[r2SCAN-D4//ωB97X-D3(BJ)] the gas-phase protolysis Ir(OH)3F3 + H2O → Ir(OH)4F2 + HF (remark: the same calculation in ωB97M-V missed its lab check on transition metals' reaction enthalpies; strong spin-orbit coupling is left out): ΔH of reaction at 298 K = 4.9 kJ/mol
[PBE0-D3(BJ)//ωB97X-D3(BJ)] the gas-phase protolysis Mo(CH3O)Cl3 + CH3OH → Mo(CH3O)2Cl2 + HCl (remark: the same calculation in ωB97M-V missed its lab check on transition metals' reaction enthalpies): ΔH of reaction at 298 K = 16.6 kJ/mol
[ωB97M-V//ωB97X-D3(BJ)] the gas-phase ligand exchange Ru(CH3)Cp(CO)2 + Al(CH3)3 → Ru(CH3)2(CO)2 + Al(CH3)2Cp (remark: not checked against measurements): ΔH of reaction at 298 K = 210.4 kJ/mol, Gibbs free energy of the products relative to the reactants at 100 °C and 1 bar = 198.8 kJ/mol, Gibbs free energy of the products relative to the reactants at 200 °C and 1 bar = 195.3 kJ/mol, Gibbs free energy of the products relative to the reactants at 300 °C and 1 bar = 191.8 kJ/mol, Gibbs free energy of the products relative to the reactants at 400 °C and 1 bar = 188.2 kJ/mol
[ωB97M-V//ωB97X-D3(BJ)] gas-phase ligand exchange Rh(EtCp)(CO)2 + AlCl3 → RhCl(CO)2 + Al(EtCp)Cl2 (remark: not checked against measurements): ΔH of reaction at 298 K = 145.9 kJ/mol, Gibbs free energy of the products relative to the reactants at 100 °C and 1 bar = 138.5 kJ/mol, Gibbs free energy of the products relative to the reactants at 200 °C and 1 bar = 136.5 kJ/mol, Gibbs free energy of the products relative to the reactants at 300 °C and 1 bar = 134.4 kJ/mol, Gibbs free energy of the products relative to the reactants at 400 °C and 1 bar = 132.3 kJ/mol
[PW6B95-D3(BJ)//ωB97X-D3(BJ)] gas-phase ligand exchange MoO2(acac)2 + Al(CH3)3 → MoO2(acac)(CH3) + Al(acac)(CH3)2, acac: acetylacetonate (remark: not checked against measurements): ΔH of reaction at 298 K = -132.8 kJ/mol
[PBE0-D3(BJ)//ωB97X-D3(BJ)] gas-phase addition of CH3OH onto W((CH3)3CN)2(N(CH3)2)2, yielding the adduct W((CH3)3CNH)((CH3)3CN)(N(CH3)2)2(CH3O) (remark: not checked against measurements): ΔH of reaction at 298 K = -52.6 kJ/mol
[CCSD(T)//ωB97X-D3(BJ)] the gas-phase protolysis VOCl3 + H2O2 → VO(OOH)Cl2 + HCl (remark: the same calculation in ωB97M-V missed its lab check on transition metals' reaction enthalpies): ΔH of reaction at 298 K = -10.3 kJ/mol
[r2SCAN-D4//ωB97X-D3(BJ)] gas-phase ligand-exchange reaction Ti(CH3)3Cl + Al(CH3)3 → Ti(CH3)4 + Al(CH3)2Cl (remark: not checked against measurements): ΔH of reaction at 298 K = 32.2 kJ/mol
[ωB97M-V//ωB97X-D3(BJ)] the gas-phase ligand exchange SiH(CH3)2(N(CH3)2) + BH3 → SiH2(CH3)(N(CH3)2) + BH2CH3 (remark: not checked against measurements): ΔH of reaction at 298 K = -8.2 kJ/mol, Gibbs free energy of the products relative to the reactants at 100 °C and 1 bar = -15.3 kJ/mol, Gibbs free energy of the products relative to the reactants at 200 °C and 1 bar = -17.0 kJ/mol, Gibbs free energy of the products relative to the reactants at 300 °C and 1 bar = -18.7 kJ/mol, Gibbs free energy of the products relative to the reactants at 400 °C and 1 bar = -20.4 kJ/mol
[PW6B95-D3(BJ)//ωB97X-D3(BJ)] gas-phase proton-transfer ligand exchange between MoO2I2 and (CH3)2NNH2 forming MoO2(CH3N(CH3)NH)I + HI (remark: the same calculation in ωB97M-V missed its lab check on transition metals' reaction enthalpies): ΔH of reaction at 298 K = -1.4 kJ/mol
[r2SCAN-D4//ωB97X-D3(BJ)] gas-phase reaction Ru(dmpd)2 + C6H5OH → Ru(OC6H5)(dmpd) + Hdmpd, second reactant: a molecular model of a phenolic hydroxyl; surface modeled: an oxidised carbon mask, or a resist; Hdmpd: 2,4-dimethyl-1,3-pentadiene, dmpd: 2,4-dimethylpentadienyl (remark: not checked against measurements): ΔH of reaction at 298 K = 114.6 kJ/mol
[r2SCAN-D4//ωB97X-D3(BJ)] bimolecular gas-phase abstraction step CH3 + SiH(CH3)3 → CH4 + SiH(CH2)(CH3)2: ΔH of reaction at 298 K = -14.9 kJ/mol
[PW6B95-D3(BJ)//ωB97X-D3(BJ)] the gas-phase ligand exchange Zr(N(CH3)2)4 + Zn(C2H5)2 → Zr(N(CH3)2)3(C2H5) + Zn(N(CH3)2)(C2H5) (remark: not checked against measurements): ΔH of reaction at 298 K = 69.6 kJ/mol
[ωB97M-V//ωB97X-D3(BJ)] gas-phase oxygen transfer Ir(Me-amd)(CO)2 + N2O → IrO(Me-amd)(CO)2 + N2, Me-amd: N,N'-dimethylacetamidinate (remark: this method missed its lab check on transition metals' reaction enthalpies): ΔH of reaction at 298 K = -22.8 kJ/mol, Gibbs free energy of the products relative to the reactants at 100 °C and 1 bar = -22.6 kJ/mol, Gibbs free energy of the products relative to the reactants at 200 °C and 1 bar = -22.9 kJ/mol, Gibbs free energy of the products relative to the reactants at 300 °C and 1 bar = -23.5 kJ/mol, Gibbs free energy of the products relative to the reactants at 400 °C and 1 bar = -24.1 kJ/mol
[PW6B95-D3(BJ)//ωB97X-D3(BJ)] homogeneous gas-phase protolytic reaction between Si(OCH3)4 and PH3 producing CH3OSi(OCH3)(PH2)OCH3 and CH3OH: ΔH of reaction at 298 K = 102.2 kJ/mol
[PW6B95-D3(BJ)//ωB97X-D3(BJ)] homogeneous gas-phase protolytic reaction between Ta(CH3)3ClI and HI producing Ta(CH3)3I2 and HCl (remark: the same calculation in ωB97M-V missed its lab check on transition metals' reaction enthalpies): ΔH of reaction at 298 K = 19.1 kJ/mol
[PBE0-D3(BJ)//ωB97X-D3(BJ)] homogeneous gas-phase protolytic reaction between NbCl5 and CH3SH producing Nb(CH3S)Cl4 and HCl (remark: the same calculation in ωB97M-V missed its lab check on transition metals' reaction enthalpies): ΔH of reaction at 298 K = 6.4 kJ/mol
[CCSD(T)//ωB97X-D3(BJ)] gas-phase ligand-exchange reaction TaH3Cl2 + SiH4 → TaH4Cl + SiH3Cl (remark: not checked against measurements): ΔH of reaction at 298 K = 131.6 kJ/mol
[PBE0-D3(BJ)//ωB97X-D3(BJ)] insertion reaction B(CH3)3 + SiF2 → CH3B(CH3)SiF2CH3 in the gas phase: ΔH of reaction at 298 K = -129.6 kJ/mol
[PW6B95-D3(BJ)//ωB97X-D3(BJ)] gas-phase oxidative addition Ru(Me-amd)2(CO) + CH3OH → RuH(Me-amd)2(CH3O)(CO), Me-amd: N,N'-dimethylacetamidinate (remark: the same calculation in ωB97M-V missed its lab check on transition metals' reaction enthalpies; the path may end in a higher isomer of the product): ΔH of reaction at 298 K = 31.4 kJ/mol
[r2SCAN-D4//ωB97X-D3(BJ)] gas-phase ligand-exchange reaction SiF2(CH3)2 + Al(CH3)3 → SiF(CH3)3 + Al(CH3)2F (remark: not checked against measurements): ΔH of reaction at 298 K = -41.1 kJ/mol
[PW6B95-D3(BJ)//ωB97X-D3(BJ)] gas-phase ligand-exchange reaction MoH(O)2Br + BH3 → MoH2(O)2 + BH2Br (remark: not checked against measurements): ΔH of reaction at 298 K = 65.9 kJ/mol
[ωB97M-V//ωB97X-D3(BJ)] the gas-phase insertion NiCl2 + SiCl2 → Ni(SiCl3)Cl (remark: this method missed its lab check on transition metals' reaction enthalpies; an atom bridges the metal and another atom in the product): ΔH of reaction at 298 K = -124.9 kJ/mol, Gibbs free energy of the products relative to the reactants at 100 °C and 1 bar = -62.7 kJ/mol, Gibbs free energy of the products relative to the reactants at 200 °C and 1 bar = -45.8 kJ/mol, Gibbs free energy of the products relative to the reactants at 300 °C and 1 bar = -29.1 kJ/mol, Gibbs free energy of the products relative to the reactants at 400 °C and 1 bar = -12.5 kJ/mol
[r2SCAN-D4//ωB97X-D3(BJ)] the gas-phase ligand exchange MoH3Cl2 + BH3 → MoH4Cl + BH2Cl (remark: not checked against measurements): ΔH of reaction at 298 K = 56.1 kJ/mol